Simulation summary

With DFT (r2SCAN), we obtain for Mg migration by the interstitial mechanism in RhSi [Pnma] (axes b < a < c) a Bader charge of Mg (in the lowest state) of 1.59 e, a magnetic moment of Mg (in the lowest state) of 0 μB, a relaxation volume (in the lowest state) of 18.4 Å³, a shortest Mg-Si distance (in the lowest state) of 2.40 Å and a shortest Mg-Rh distance (in the lowest state) of 2.42 Å.

Calculations on a Mg atom (in C5H5Mg; bonded to 5 C, and to 2 Ge of the surface) of the adsorbed product of the step MgCp2 → Mg(C5H5)* + C5H5* on bare Ge(100) in the p(2×2) buckled-dimer reconstruction (at a coverage of 0.78/nm²) with r²SCAN on r²SCAN+rVV10 geometries (remark: the product may have lower forms) yield a Bader charge of Mg (ground state) of 1.57 e, a Bader charge of Mg (with the core hole, counting its charge) of 1.50 e and an adsorbate's gain of Bader electrons with the core hole (which overstates the charge transfer) of 0.75.

Calculations on substitutional Mg on the Ni site in Ni3Si [Pm-3m, No. 221] with DFT (r2SCAN) yield a Bader charge of Mg of 1.60 e, a magnetic moment of Mg of 0 μB, a relaxation volume of 5.8 Å³, a shortest Mg-Ni distance of 2.47 Å and a shortest Mg-Si distance of 2.60 Å.